Calculated properties

We ran rev-vdW-DF2 on the band of the bend of OH bonded to two Hf (the 4th highest in wavenumber of 4 such; one mode per cell) at the reacting site before the step O-H* + HfCl4 → O-HfCl3* + HCl on amorphous HfO2 with 6.7 OH per nm² (1.2 nm² cell) (remark: not checked against measurements; one small patch, and a learned potential made the glass; less sure, as it couples to atoms that were held) and found that its infrared intensity (per cell, field normal to the surface) is 24 km/mol.
When an ordered monolayer of the amine C4H11N (R-NH2 → RNH2*, R = butyl) on bare Re(0001) (5.08 molecules per nm², 1 per cell) is calculated with optB88-vdW on rev-vdW-DF2 geometries (remark: this kind of calculation missed its lab check; such changes were mostly too negative; noisy by about 0.05 eV), the change in work function on coating is -3.05 eV.
When the reaction AlH3(N(CH3)3)* → AlH3* + N(CH3)3* on Mo(110) carrying 8.0 preadsorbed Cl per nm² (lateral cell area: 1.12 nm²) is calculated with RPBE//rev-vdW-DF2 (remark: the barrier may be too high, as the path starts above the reactants' lowest state; the layer rearranges into a higher form than its reference, and a lower one may exist; only an estimate, as no saddle converged), the energy of the transition state relative to the gas-phase reactant is 1.24 eV.
When Hf0.5Zr0.5O2 (polar orthorhombic Pca2₁) doped with Sr on 3.12% of the cation sublattice and charge-balanced by vacancies on 1.56% of O sites (film orientation (001), -3% biaxial strain, single quasi-random Zr16Hf15SrO63 supercell, lowest unconstrained path located for switching 32 formula units) is calculated with HSE06 on r2SCAN+rVV10 geometries, the calculated band gap (at the transition state) is 5.37 eV.
When a Si atom (in a molecule with no bond to the surface; bonded to 3 O and C) of intact adsorbed SiMe(OMe)3 on hydroxylated α-cristobalite SiO2(101) (single silanols, 4.9 OH/nm²) (at a coverage of 0.61/nm²) is calculated with HSE06 ΔSCF on r2SCAN+rVV10 geometries (remark: its lab check passed, but had no case like this), the core-level Si 2p3/2 binding energy (from the vacuum level of the adsorbate-free surface, calibrated to one measured line) is 108.29 eV and the core-level Si 2p3/2 binding-energy shift (relative to the substrate's own line) is -0.40 eV.
We ran HSE06 ΔSCF on r2SCAN geometries on the Y–N complex (Y_Zr–N_O) in ordered Hf0.5Zr0.5O2 (No. 7) (polar orthorhombic phase, Hf and Zr in alternate (001) planes, charge +2, on the O site with 2 Hf at 2.04 to 2.13 Å and 1 Zr at 2.17 Å, atom: N with 2 O at 1.47 to 1.48 Å and 2 Hf at 2.11 to 2.27 Å, part of the defect) (remark: such values missed their lab check) and found that its core-level N 1s binding-energy shift (relative to N on O's site at charge -1) is 6.33 eV.
When Na migration by the vacancy mechanism in V2N (P-31m) (on V's site, paired with a vacancy of V, rich limits set by the pure elements or spontaneous vacancies, ignoring other compounds) is calculated with RPBE on r2SCAN geometries (remark: the same calculation in r2SCAN missed its lab check; diffusion in real samples may be far faster), the activation energy of diffusion with equilibrium vacancies (V-rich) is 4.74 eV and the activation energy of diffusion with equilibrium vacancies (N-rich) is 3.47 eV.
We ran PBEsol on r2SCAN geometries on Rh substituting for C (Rh_C) in ditungsten carbide (No. 162) (most favorable crystallographically distinct site, rich conditions limited only by the pure elements or spontaneous vacancies, no other intermetallics or compounds included) (remark: not checked against measurements) and found that its solution energy (W-rich, Rh from bulk Rh) is 4.28 eV and its solution energy (C-rich, Rh from bulk Rh) is 4.49 eV.
When the reaction Ca-O + HF → Ca-F + H-O of one molecule with one Ca-O bond in amorphous CaMgSi2O6 (mean over 2 typical bonds) is calculated with r2SCAN+rVV10 (remark: barely checked against measurements; a learned potential made the glass; probably about 0.2 eV too low, to judge by coupled cluster on molecules; the search is unsure in glasses with a metal; many such bonds gave no path; the molecule may have easier ways to react; at some sites the attacked bond doesn't fully break), the transition-state energy (relative to the free gas and the empty glass) is 0.08 eV.
We ran DFT (PBEsol) on the band of the symmetric Rh-Si stretch of SiH bonded to three Rh (one mode per cell) at the reacting site after the step SiH2Cl* → SiH2* + Cl* (earlier: SiH2Cl2 dissociates at its bond to Cl) on Rh(111) (clean) (A_cell = 1.0 nm²) (remark: the product may have lower forms) and found that its mean length of the stretching bonds is 2.289 Å.
We ran CCSD(T)//ωB97X-D3(BJ) on the gas-phase ion-pair formation e⁻ + MoOCl(OiPr) → MoO(OiPr)⁺ + Cl⁻ + e⁻ (remark: not checked against measurements; some of this molecule's thresholds have a large triples correction) and found that its thermochemical threshold energy at 0 K is 8.32 eV.
When the reaction O-H* + GaI3 → O-GaI2* + HI (first ligand exchange) on hydroxylated β-Ga2O3(010), with 5.8 terminal OH and 5.8 bridging OH per nm² (1.37 nm² cell) is calculated with r2SCAN+rVV10, the Bader charge of the reacting H atom at the transition state is 0.15 e, the Bader charge of the reacting Ga atom at the transition state is 1.60 e and the Bader charge of the reacting I atom at the transition state is -0.13 e.
We ran PBEsol with a finer k-mesh on r2SCAN+rVV10 geometries on a shorted capacitor of tetragonal (P4mm) BaTiO3 (001) on SrO-ended SrRuO3(001) and under Ag(001) (slab of 17 cation planes, TiO2-terminated, cubic perovskite SrRuO3 and fcc Ag strained to fit the film, sharp single-domain model, P directed toward the bottom interface) (remark: the same calculation in HSE06 missed its lab check; sensitive to spin; carriers spilled into the film in r2SCAN+rVV10, so barriers and fields reflect a pinned band edge, not the interface) and found that its electron barrier (interface that the polarization points away from) is 0.01 eV, its electron barrier (interface that the polarization points toward) is 0.06 eV, its hole barrier (interface that the polarization points away from) is 1.82 eV and its hole barrier (interface that the polarization points toward) is 1.76 eV.
We ran HISS on the oxygen vacancy (V_O) close to the interface of ZnO(11-20) with amorphous Al2O3 (3.8 Å into the ZnO from interface 1, total charge 0, reaction: the O vacancy + H2 → 2 H on its cations) (remark: one path at one site in one model; not checked against measurements) and found that its energy of the initial state relative to the neutral site alone and H2 in the gas is 1.83 eV, its energy of the transition state relative to the neutral site alone and H2 in the gas is 2.21 eV and its energy of the final state relative to the neutral site alone and H2 in the gas is 0.30 eV.
When a Si atom (bonded to 4 O at 1.61 to 1.63 Å; 3.0 Å from the defect's centre; 1.1 Å into the amorphous SiO2 from the SiO2/HfO2 interface nearest the channel's upper face) at an O vacancy (charge 0; 0.9 Å into the amorphous SiO2 from the SiO2/HfO2 interface nearest the channel's upper face) in a stack of HfO2/SiO2 gate stack on Si(001) is calculated with PBEsol ΔSCF on HSE06 geometries (remark: atoms' shifts narrowly missed their lab check; one small model of the interface; includes a wider rearrangement of the stack; its carriers may lie in a trap of the stack's own; atoms move off their sites; a lower structure may be missing; the frozen core made Si's shifts 12% too large in test molecules; includes this model's interface dipole; not converged with the cell's size), the core-level Si 2p binding-energy shift (relative to the mean line inside the Si without the defect) is 3.39 eV and the initial-state part of the Si 2p shift (relative to the mean line inside the Si without the defect) is 1.38 eV.
When the aqueous oxidation of the Si-H bond of Si-H at a corner of a ten-atom cage cut from silicon and capped with H, as on a (111) face (a cluster model of silicon) by peracetic acid with HF (3 further explicit waters, etchant at 1 mol/L, its parts already together, one-step oxidation) is calculated with LC-ωPBE-D3(BJ)/SMD//B3LYP-D4 (remark: this method missed its lab check; the change with temperature is unreliable), the log10 of the Eyring rate per bond in s⁻¹ (80 °C, 1 mol/L of preassociated etchant) is -11.4.
When a Ga DB (Sb_2O back-bonded) near Al2O3/GaSb(001) with Ga termination (0.2 Å into the GaSb from interface 1, the upper cation-terminated (001) face of GaSb against Al2O3, total charge 0, reaction: Ga• + H2O → Ga-OH + H) is calculated with HSE06 hybrid DFT (remark: one path at one site in one model; the released atom ends up bonded, not free; the products have a lower arrangement; not checked against measurements), the energy of the final state relative to the neutral dangling bond alone and H2O in the gas is -0.06 eV.
When the band of the Si-H stretch of SiH bonded to three Si (4 modes per cell) beside the reacting site before the step BCl3(g) → BCl2* + Cl* (at two bonded surface atoms (bare Si and bare Si)) on otherwise H-covered Si(110) (1.3 nm² cell) is calculated with DFT (PBEsol) (remark: not checked against measurements), the infrared intensity (per cell, field normal to the surface) is 30 km/mol.
When a Ga atom (bonded to 3 N at 1.93 to 1.95 Å and 1 O at 1.94 Å; bonded to the added O; 1.6 Å into the Al0.25Ga0.75N from the interface at the N face (000-1) of Al0.25Ga0.75N) at an N dangling bond (backed by two Ga and one Al) with O in place of the N (charge 0; 1.2 Å into the Al0.25Ga0.75N from the interface at the N face (000-1) of Al0.25Ga0.75N) in a stack of Al2O3 on Al0.25Ga0.75N(0001) is calculated with HSE06 ΔSCF (remark: atoms' shifts narrowly missed their lab check; one small model of the interface; the glass has partly ordered), the core-level Ga 2p binding-energy shift (relative to the mean line inside the Al0.25Ga0.75N without the defect) is 0.36 eV.
We ran r2SCAN with HSE06 band edges on Mn substituting for Bi (Mn_Bi) in Aurivillius-phase strontium bismuth tantalate (No. 36) (remark: such peaks were too low in GaN; this method missed its lab check on levels) and found that its emission peak if radiative (electron capture at charge +1) is 0.85 eV.
When the P–Cl complex (P_Se–Cl_Se) in 2H-tungsten diselenide (2H polytype, at the measured lattice, charge 0, C3v symmetry, local vibrational mode: the 2nd highest of 2, 2-fold degenerate) is calculated with r2SCAN meta-GGA, the share of the mode's kinetic energy (on the defect's P) is 0.87, the share of the mode's kinetic energy (on a W 2.43 Å from the defect's P, the highest in share of 3 such) is 0.04, the share of the mode's kinetic energy (on a W 2.43 Å from the defect's P, the 2nd highest in share of 3 such) is 0.04 and the share of the mode's kinetic energy (on a W 2.43 Å from the defect's P, the 3rd highest in share of 3 such) is 0.03.
When hydrolytic cleavage of the germanium–silicon bond of the SiGe model compound Ge(SiH3)3-SiH3 facilitated by aqueous NH3 (direct mechanism with no adduct intermediate, 3 additional explicit waters, etchant concentration 1 mol/L) is calculated with LC-ωPBE-D3(BJ)/SMD//B3LYP-D4 (remark: this method missed its lab check; the change with temperature is unreliable; ωB97M-V's barriers for Ge and SiGe are far above those from measured etch rates), the log10 of the Eyring rate per bond in s⁻¹ (80 °C, 1 mol/L of etchant) is -18.0.
We ran ωB97M-V//r2SCAN+rVV10 on the reaction OH* + N2H4 → NHNH2* + H2O (surface group's replacement) on anatase TiO2(001) ALD starting surface with 4.7 terminal hydroxyls (OH) per nm² (lateral cell area of 1.28 nm²) (remark: not checked against measurements) and found that its adsorption energy before reaction (negative if bound) is -1.02 eV, its reaction energy (from the separated reactants to the separated products) is 0.33 eV, its reaction energy (from the separated reactants to the separated products, at the best site found) is 0.04 eV, its reaction energy (from the separated reactants to the adsorbed products, before desorption) is -0.33 eV and its desorption energy of the gaseous product is 0.66 eV.
When a single Au adatom on the Al(100) surface is calculated with r2SCAN+rVV10 (remark: this method missed its lab check on barriers), the hopping diffusion barrier in the easiest direction is 0.960 eV and the barrier for exchange with a surface atom is 0.376 eV.